First-principles data

- Mg2SnGeO6 (R3), +0.8% uniaxial strain along [1-100]: rigid-ion Morse (force field) cell volume per atom 10.7 A^3/atom
- Co3PdMn2 (P3m1, trigonal), +6.75% shear strain between [0001] and [11-20]: PET-OMat-S (machine-learned potential) E(ε) − E(0) 12.25 meV atom⁻¹, shear stress σs 4.768 GPa